{"compound": "trigonal Cu3FrSSe", "space_group": "#156", "method": "r²SCAN+rVV10", "energy of formation [eV per atom]": -0.51}
{"compound": "monoclinic AlBrS", "space_group": "#12", "method": "r²SCAN+rVV10", "energy of formation [eV per atom]": -1.25}
{"compound": "tetragonal BrCs2I5Nb", "space_group": "#107", "method": "r²SCAN+rVV10", "energy of formation [eV per atom]": -1.24}
{"compound": "monoclinic Ca6Ge2O", "space_group": "#14", "method": "r2SCAN meta-GGA", "energy of formation [eV per atom]": -1.14}
{"compound": "orthorhombic AgPPtS2", "space_group": "#36", "method": "r2SCAN meta-GGA", "energy of formation [eV per atom]": -0.44}
{"compound": "monoclinic C10H12F8", "space_group": "#14", "method": "r²SCAN+rVV10", "energy of formation [eV per atom]": -0.76}
{"compound": "orthorhombic BFeV", "space_group": "#51", "method": "r2SCAN meta-GGA", "energy of formation [eV per atom]": -0.50}
{"compound": "monoclinic Cs2Li3NaSb2", "space_group": "#6", "method": "r²SCAN+rVV10", "energy of formation [eV per atom]": -0.65}
{"compound": "monoclinic FIMn", "space_group": "#14", "method": "r²SCAN+U+rVV10", "energy of formation [eV per atom]": -1.84}
{"compound": "MgNi", "space_group": "P63/mmc", "method": "r2SCAN meta-GGA", "energy of formation [eV per atom]": -0.10}
{"compound": "hexagonal Hf3Ir2Zn3", "space_group": "#189", "method": "r2SCAN meta-GGA", "energy of formation [eV per atom]": -0.58}
{"compound": "monoclinic BCuO5Sb", "space_group": "#15", "method": "r²SCAN+U", "energy of formation [eV per atom]": -1.68}